First-principles data

rVV10 gives ZnTlF6 [P-1] (on the lattice of HgTlF6) a lowest optical phonon frequency at Γ (imaginary shown as negative) of 76.30 cm⁻¹.
PET-OMat-S (machine-learned potential) predicts that VWAgPt [Pmmm] has a lowest optical phonon frequency at Γ (imaginary shown as negative) of 79.70 cm⁻¹.
r2SCAN gives CsVOBrCl3 [P1] a lowest optical phonon frequency at Γ (imaginary shown as negative) of 45.71 cm⁻¹.
HSE06 gives SrHfO3 [Cmcm] a lowest optical phonon frequency at Γ (imaginary shown as negative) of 59.64 cm⁻¹.
r2SCAN predicts that Zr4CN3 [R-3m] (at 6 GPa) has a lowest optical phonon frequency at Γ (imaginary shown as negative) of 127.9 cm⁻¹.
PET-MAD-S 1.6 (machine-learned potential) gives LaAgSi [I41md] (under biaxial strain of +1.2% in the (001) plane) a lowest optical phonon frequency at Γ (imaginary shown as negative) of 67.18 cm⁻¹.
PBEsol gives ordered Ga0.5Al0.5BP2 [Amm2] (under biaxial strain of -2% in the (001) plane) a lowest optical phonon frequency at Γ (imaginary shown as negative) of 94.89 cm⁻¹.
r2SCAN predicts that Ga3PAs2 [I-4m2] (under biaxial strain of +2.4% in the (001) plane) has a lowest optical phonon frequency at Γ (imaginary shown as negative) of 85.90 cm⁻¹, a directionally averaged lattice thermal conductivity κ_L at room temperature of 32.41 W/m-K, an in-plane (⊥ c) lattice thermal conductivity at room temperature of 36.19 W/m-K and an average lattice thermal conductivity of the isotopically pure crystal at room temperature of 33.16 W/m-K.